Computed values

Crystal & Symmetry & System & Method & Remark & Result & lab value \\
\hline
TiZrGe2O8 & #8 & neutral oxygen vacancy (V(O)) (site 7 of 8), 36-atom supercell & optB86b-vdW & - & computed widest gap near the Fermi level 1.925 eV; computed gap between filled and empty levels 1.925 eV & - \\
InAlSe3 & - & As substituting for Se (next to 3 Al) in a sheet, 8.33% As & DFT-LDA & doubtful: the moment doesn't fit the electron count, so bands are partly filled on this k-mesh & computed widest gap near the Fermi level 1.449 eV; computed gap between filled and empty levels 0.000 eV & - \\
AsP & - & two-dimensional crystal & HSE & - & computed widest gap near the Fermi level 2.570 eV; computed gap between filled and empty levels 2.570 eV & - \\
CdBaS2 & #62 & - & DD-PBE0 & - & computed widest gap near the Fermi level 2.899 eV; computed gap between filled and empty levels 2.899 eV & - \\
mercury(II) oxide & #154 & arsenic incorporated on the oxygen sublattice (As(O)), on 1 of 12 sublattice sites & HSE06+D3(BJ) & - & computed widest gap near the Fermi level 1.000 eV; computed gap between filled and empty levels 1.000 eV; net spin moment of the cell 1 μB; largest spin moment on one atom 0.310 μB & undoped HgO (montroydite, Pnma): band gap = 1.9 eV \\
P2WO8 & - & silicon incorporated on the phosphorus sublattice (Si(P)) in a sheet, on 1 of 6 sublattice sites & HISS & doubtful: differences from other cells or methods may come from unequal k-meshes, smearings or other settings & computed widest gap near the Fermi level 3.192 eV; computed gap between filled and empty levels 3.192 eV; largest spin moment on one atom 0.725 μB & - \\
In5Ga3P6Sb2 & Fmm2 & Sn substituting for In (next to 4 P), 1 in 10 & HSE & - & computed widest gap near the Fermi level 0.708 eV; computed gap between filled and empty levels 0.000 eV & - \\
CoLi2NaF6 & #146 & - & HSE & doubtful & computed widest gap near the Fermi level 3.837 eV & - \\
ZnCd3S2Se2 & #35 & antimony incorporated on the selenium sublattice (Sb(Se)), on 1 of 8 sublattice sites & r2SCAN0 & doubtful & computed widest gap near the Fermi level 1.688 eV & - \\
Cd3Mg3S4Te2 & #8 & - & MS0 & - & computed widest gap near the Fermi level 1.280 eV; computed gap between filled and empty levels 1.280 eV & - \\
Rb4CsBr5 & #71 & - & DFT-LDA & - & computed widest gap near the Fermi level 4.261 eV; computed gap between filled and empty levels 4.261 eV & - \\
Tl2PdBr2Cl4 & #139 & - & GGA-PBEsol & - & computed widest gap near the Fermi level 0.448 eV; computed gap between filled and empty levels 0.448 eV & - \\
wurtzite GaAs & P63mc & Bi substituting for As, 1 in 24 & HSE & - & computed widest gap near the Fermi level 1.164 eV; computed gap between filled and empty levels 1.164 eV & undoped GaAs (phase not stated): band gap = 1.42 eV (298 K, direct, intrinsic) \\
Al6P2As3Sb & #156 & neutral phosphorus antisite on the antimony site (P(Sb)), 48-atom supercell & RS-DDH & - & computed widest gap near the Fermi level 1.528 eV; computed gap between filled and empty levels 1.528 eV & - \\
MnCd4Se4Te & #82 & iodine incorporated on the tellurium sublattice (I(Te)), on 1 of 4 sublattice sites & r2SCAN+rVV10 & doubtful: the moment doesn't fit the electron count, so bands are partly filled on this k-mesh & computed widest gap near the Fermi level 0.818 eV; computed gap between filled and empty levels 0.000 eV & - \\
Ga2BP3 & P3m1 & - & revTPSS & - & computed widest gap near the Fermi level 0.895 eV; computed gap between filled and empty levels 0.895 eV & - \\
CaAsSe3 & P1 & Si substituting for As (site 1 of 2), 1 in 6 & DD-r2SCANH & doubtful & computed widest gap near the Fermi level 1.318 eV & - \\
ZnCd3Se3Te & #6 & mercury incorporated on the zinc sublattice (Hg(Zn)), on 1 of 4 sublattice sites & HSE & - & computed widest gap near the Fermi level 1.377 eV; computed gap between filled and empty levels 1.377 eV & - \\
HfSSe & #1 & - & HISS & - & computed widest gap near the Fermi level 1.767 eV; computed gap between filled and empty levels 1.767 eV & - \\
SnGeSe4 & #1 & tellurium incorporated on the selenium sublattice (Te(Se)) (site 3 of 4), on 1 of 24 sublattice sites & DD-RSH-CAM & - & computed widest gap near the Fermi level 2.519 eV; computed gap between filled and empty levels 2.519 eV & - \\
SnCdKCs & #38 & - & r2SCAN+D3(BJ)+SOC & - & computed widest gap near the Fermi level 0.290 eV; computed gap between filled and empty levels 0.290 eV & - \\
Cs2CaCl2I2 & I4/mmm & - & HSE & - & computed widest gap near the Fermi level 5.380 eV; computed gap between filled and empty levels 5.380 eV & - \\
TcCoCl6 & #162 & neutral hydrogen interstitial (H(i)), 24-atom supercell & HSE & doubtful & computed widest gap near the Fermi level 1.210 eV; computed gap between filled and empty levels 1.210 eV; net spin moment of the cell 1 μB & - \\
ZrTiI4 & - & sheet & HSE & - & computed widest gap near the Fermi level 0.595 eV; computed gap between filled and empty levels 0.595 eV & - \\